Computed values

According to HISS, the (10-10) surface of AgCuF6 (R-3) (6.1 Å film) has an electron affinity of 8.66 eV.
According to HSE06 hybrid DFT, the (100) facet of SrCaSb (I4/mmm, tetragonal) (4.8 Å thick layer) has an electron affinity of 2.00 eV.
At the r2SCAN meta-GGA level, the (11-20) facet of Na2AgAuTe2 (P-6m2, hexagonal) (7.0 Å thick layer) shows an electron affinity of 3.42 eV.
According to DFT-LDA, neutral chromium on the indium site (Cr_{In}) in a sheet of InCrS3 (simulation box of 20 atoms) (remark: doubtful) has an electron affinity of 5.52 eV.
At the HSE06 hybrid DFT level, the (100) facet of Ba4PBiO (I4mm, tetragonal) (10.2 Å thick layer) shows an electron affinity of 1.46 eV.
According to GGA-PBEsol, the (11-20) facet of LiNbO2 (R3m, rhombohedral) (7.2 Å thick layer) has an electron affinity of 2.88 eV.
According to GGA-PBEsol, the (110) facet of B4CO4 (I-4, tetragonal) (12.1 Å thick layer) has an electron affinity of 2.99 eV.
At the DFT-LDA level, the (10-11) facet of CaZn2Sb2 (P-3m1, trigonal) (13.6 Å thick layer) shows an electron affinity of 3.84 eV.
According to GGA-PBEsol, the (010) facet of BiSb3Te6 (P2_1/m, monoclinic) (8.5 Å thick layer) has an electron affinity of 4.30 eV.
At the r2SCAN meta-GGA level, the (001) facet of CaMgS2 (Cmcm, orthorhombic) (8.2 Å thick layer) shows an electron affinity of 1.62 eV.
At the r2SCAN+D3(BJ) level, a (110) film of BAs (about 12 Å thick) shows an electron affinity of 4.89 eV.
According to GGA-PBEsol, the (0001) facet of Sn (P6_3/mmc, hexagonal) (H-terminated 3.8 Å slab) has an electron affinity of 4.26 eV.
According to r2SCAN+SOC, the (001) surface of Ti5Se4 (I4/m) (3.4 Å film) has an electron affinity of 3.68 eV.
At the HISS level, the (001) facet of Na2ThAg2Se4 (C2/m, monoclinic) (6.9 Å thick layer) shows an electron affinity of 2.19 eV.
At the HSE06 hybrid DFT level, the (100) surface of Cd2SSe (Pmmn) (7.8 Å film) shows an electron affinity of 4.62 eV.
At the r2SCAN meta-GGA level, the (100) facet of PdTl2Br2Cl4 (I4/mmm, tetragonal) (6.9 Å thick layer) shows an electron affinity of 6.10 eV.